Calculated properties

## Ag3 Au1 Mg3 Zn2 (P-62m, hexagonal)
r2SCAN meta-GGA results
mean Bader charge (Mg): 1.56 e
mean Bader charge (Ag): -0.77 e
mean Bader charge (Au): -1.80 e
mean Bader charge (Zn): -0.27 e